DFT results

compound; space group; functional; result
orthorhombic Y2ScRhAl3Ge2; Amm2; r²SCAN; "average Y Bader charge 1.59 e; average Sc Bader charge 1.53 e; average Rh Bader charge -3.60 e; average Al Bader charge 1.18 e; average Ge Bader charge -2.32 e"
rhombohedral Na2Li5Sn4; R-3m; r²SCAN; "average Na Bader charge 0.78 e; average Li Bader charge 0.86 e; average Sn Bader charge -1.46 e"
cubic LaMgCuAg; F-43m; r²SCAN; "average La Bader charge 1.32 e; average Mg Bader charge 1.36 e; average Cu Bader charge -1.25 e; average Ag Bader charge -1.43 e"
Hf3Ta3FeGa2; P-62m; r²SCAN; "average Hf Bader charge 1.23 e; average Ta Bader charge 0.26 e; average Fe Bader charge -1.65 e; average Ga Bader charge -1.41 e"
triclinic C12H10BiI3N2; P-1; r²SCAN+rVV10; "average N Bader charge -1.36 e; average H Bader charge 0.08 e; average C Bader charge 0.16 e; average Bi Bader charge 1.38 e; average I Bader charge -0.49 e"
tetragonal Ti4Ga5Sn; P4/m; r²SCAN; "average Ti Bader charge 1.05 e; average Ga Bader charge -0.66 e; average Sn Bader charge -0.89 e"
orthorhombic N4I; Pna2_1; r²SCAN+rVV10; "average N Bader charge -0.01 e; average I Bader charge 0.04 e"
monoclinic C27H18Br2; C2; r²SCAN+rVV10; "average C Bader charge -0.03 e; average H Bader charge 0.06 e; average Br Bader charge -0.10 e"